transition-state theory on ωB97M-V//r2SCAN+rVV10 with a CCSD(T) cluster correction gives the reaction H(g) + F* → HF(g) (abstraction by a radical) at a surface C atom at a step's edge on otherwise H-passivated 4H-SiC(0001) surface with bilayer-high steps (C-H at a neighbouring site, 2.62 nm² periodic surface cell) (remark: r2SCAN+rVV10 missed its lab check on barriers; a barrierless path may exist) a log10 of the reaction rate per free site in s⁻¹ from the gas at 1 Torr and 1100 °C of 2.6, a log10 of the reaction rate per free site in s⁻¹ from the gas at 1 Torr and 1350 °C of 3.1 and a log10 of the reaction rate per free site in s⁻¹ from the gas at 1 Torr and 1600 °C of 3.5.
HSE06 on r2SCAN geometries predicts that an H atom (neighbours Zn at 1.77 Å (which has 3 O), In at 1.91 Å (4 O); nearest O at 2.80 and 2.83 Å) at an O vacancy holding one H (charge -1; as H on metal; the missing O was bonded to 1 In and 3 Zn; nearest metals Zn at 1.7 Å, In at 2.0 Å, Zn at 2.3 Å, Zn at 3.1 Å and Zn at 3.2 Å) in low-density a-InGaZnO4 (ρ = 4.75 g/cm³) (remark: such values missed their lab check, which had only other elements; a learned potential made the glass; it may ionize in a larger cell; metals trap two of the electrons, and in HSE06 such forms are almost never as stable as charge +1) has a ²H C_Q of 0.047 MHz and a η (EFG) of 0.53.
r2SCAN+rVV10//rev-vdW-DF2 gives SiHF2* -> SiF2* + H* on IrSi(011) with Si termination, in the b < a < c setting (remark: not checked against measurements) an energy of reaction with all species adsorbed separately of -0.40 eV.
r2SCAN with semicore states gives an In atom (bonded to 6 O at 2.08 to 2.46 Å) in a-InGaZnO (In:Ga:Zn = 4:1:1) (non-defective cell, melt-quench realization 3) (remark: such values missed their lab check, which had only other elements; a learned potential made the glass) a C_Q(¹¹⁵In) of -131 MHz.
r2SCAN on r2SCAN+rVV10 geometries gives an O atom (in C3H9O3Si; bonded to 2 O) of the adsorbed product of the step O-SiMe3* + O3 → O-SiMe2(CH2-OOOH)* (earlier: SiMe3(NMe2) binds at O-H and loses NMe2 as HNMe2) on α-cristobalite SiO2(101) surface with 4.9 single silanol groups per nm² (coverage 0.61 × 10¹⁴ cm⁻²) (remark: the product may have lower forms; less sure, as electrons probably drifted into a level that the hole pulls down) a Bader atomic charge q(O) in the core-hole final state, hole charge counted of 0.03 e and an adsorbate Bader electron gain in the core-hole state (overstates charge transfer) of 0.09.
DFT (PBEsol) gives the 4-formula-unit SrTiO3 perovskite supercell with 1 La substituted for Sr and 1 Al for Ti (lowest-energy ordering found, film strained 0% biaxially in the (001) plane, symmetry P1, pseudocubic axes chosen so that a ≤ b) (remark: the same calculation in PBEsol on the r2SCAN+rVV10 structure missed its lab check; for one orientation of the dopants) an optical dielectric constant ε_opt (E ∥ a) of 5.63, a bb component of the electronic dielectric tensor of 5.73 and an ε∞ (E ∥ c) of 5.71.
PW6B95-D3(BJ)//ωB97X-D3(BJ) gives the gas-phase ligand exchange Ga(CH3)3 + SiH(CH3)3 → GaH(CH3)2 + Si(CH3)4 (remark: not checked against measurements) a reaction enthalpy ΔHr (298 K) of -12.7 kJ mol⁻¹.
a collision-limit estimate on ωB97M-V//PBE0-D3(BJ) predicts that the gas-phase reaction Mo(CO)5(thf) → Mo(CO)4(thf) + CO (thf: tetrahydrofuran) (remark: not checked against measurements) has a common logarithm of an upper bound on the high-pressure-limit rate constant in s⁻¹ at 200 °C of 3.4, a common logarithm of an upper bound on the high-pressure-limit rate constant in s⁻¹ at 300 °C of 6.0 and a common logarithm of an upper bound on the high-pressure-limit rate constant in s⁻¹ at 400 °C of 7.8.